Simulation summary

## Pt at the fcc Ir Σ5 (210)[001] symmetric tilt GB, one segregated atom for every 0.83 nm² of boundary
r²SCAN results
remark: only its sign was checked against measurements; the fracture surfaces are metastable
Rice-Wang change in work of separation per solute atom, solute at its most stable site on either fracture surface (negative if embrittling): -0.50 eV
change in ideal work of separation per area, solute in its most stable free-surface site on either side: -0.10 J/m²

## In at the Σ17 (530)[001] symmetrical tilt grain boundary in body-centred cubic Mo, one segregated atom for every 0.87 nm² of boundary
r²SCAN results
remark: only its sign was checked against measurements
Rice-Wang change in work of separation per solute atom, solute at its most stable site on either fracture surface (negative if embrittling): -2.05 eV
change in ideal work of separation per area, solute in its most stable free-surface site on either side: -0.38 J/m²

## Te at the Σ3 (111)[1-10] symmetric tilt grain boundary in fcc Cu, one solute atom per 0.66 nm²
r²SCAN results
remark: only its sign was checked against measurements
Rice-Wang change in work of separation per solute atom, solute at its most stable site on either fracture surface (negative if embrittling): -2.80 eV
change in ideal work of separation per area, solute in its most stable free-surface site on either side: -0.68 J/m²

## W replacing Si at the coincidence-lattice interface between Si-terminated CoSi2(111) and N-terminated TaN(0001) in the WC structure, 1 solute per 0.86 nm², 7:12 surface unit cell match, twist angle 10.9°, TaN strain -2.2% and -2.2%
PBEsol results
remark: the same calculation in r2SCAN missed its lab check; an idealized interface, with no sites tried inside the TaN; a lower structure may exist; the clean interface may be only metastable; the conductor would break within itself first; the fracture surfaces are metastable
change in Griffith work of interfacial separation per solute atom (Rice-Wang, negative if embrittling), solute on the CoSi2 fracture surface: 0.68 eV